Computed values

formula; system; method; remark; anharmonic wavenumber estimated from a Morse potential [cm^-1]
hydroxylated (101) face of α-cristobalite SiO2 with 4.9 OH nm⁻² present as single silanols; band of the O-H stretch of hydrogen-bonded OH bonded to Hf and Si (one mode per cell) at the reacting site before the step O-HfCl3* + tBuOH → O-HfCl2(OtBu)* + HCl (earlier: HfCl4 binds at O-H and loses Cl as HCl), cell area 1.6 nm²; r2SCAN+rVV10; "such values missed their lab check in r2SCAN+rVV10; rough for a hydrogen-bonded group"; 3326
(0001) surface of β-Si3N4 bearing 6.0 NH2 and 6.0 NH per square nanometer; band of the symmetric N-H stretch of weakly hydrogen-bonded NH2 bonded to Si (4 modes per cell) at the reacting site before the step N-H* + HfCl4 → N-HfCl3* + HCl, cell area 1.5 nm²; r2SCAN+rVV10; "such values missed their lab check in r2SCAN+rVV10; rough for a hydrogen-bonded group"; 3340
GaN(10-10) surface with each top-layer Ga capped by one NH2 and each top-layer N by one H; band of the N-H stretch of hydrogen-bonded NH2 bonded to Ga (one mode per cell) at the reacting site after the step N-H* + SiMe3(NMe2) → N-SiMe3* + HNMe2, cell area 1.0 nm²; r2SCAN+rVV10; "the product may have lower forms; rough for a hydrogen-bonded group"; 3218